crystal  case  theory  remark  harmonic frequency ω [cm⁻¹]  harmonic frequency with H replaced by D [cm⁻¹]
(101) surface of α-cristobalite SiO2 with 4.9 Q³ silanols/nm²  band of the Si-O stretch of O bonded to Ga and Si (mixed with the Ga-O stretch of O bonded to Ga and Si; one mode per cell) at the reacting site before the step Ga-O-H* + HfCl4 → Ga-O-HfCl3* + HCl (earlier: GaMe3 binds at O-H and loses Me as CH4, then H2O replaces the grafted group's Me with OH, releasing CH4 (twice)), 1.6 nm² supercell  r2SCAN+rVV10  such values missed their lab check in r2SCAN+rVV10  1065  1069